{"compound": "hydrogen interstitial in a-InGaZnO4", "system": "q = -1, hydroxyl site: O coordinated by Zn (1.92 Å), Zn (2.15 Å), In (2.18 Å), next O 1.7 Å away from H", "method": "DFT-r2SCAN", "remark": "a learned potential made the glass; this method's wavenumbers just missed their lab check", "calculated harmonic O-H stretch frequency [1/cm]": 3205, "length of the O–H bond [Å]": 0.989, "Bader charge of the hydrogen atom [e]": 0.62}